Formula; Symmetry; Functional; Refractive index at 589 nm (across c); Refractive index at 589 nm (along c)
MoTeS; R3m, no. 160; r²SCAN+rVV10 shifted to the HSE06 gap; 5.27; 3.84